First-principles data

The (101) surface plane of CoIn2 (I4/mcm) (8.4 Å film) was studied in DFT (PBEsol) (remark: doubtful: the cells may differ in a second way, such as a distortion that only some of them made, so their differences needn't come from the stated change), where its γ_surf equals 1.03 J/m^2.
Within DFT (r2SCAN), the (100) surface plane of Zr3W3N4 (C2) (11.8 Å film) is found to have a γ_surf of 2.05 J/m^2.
The (010) surface plane of Ca2ScBiO6 (P21/c) (8.6 Å film) was studied in DFT (r2SCAN), where its γ_surf equals 1.35 J/m^2.
Within EAM (force field), the (10-10) surface plane of Au2Ag7 (P-62m) (20.6 Å film) is found to have a γ_surf of 1.01 J/m^2.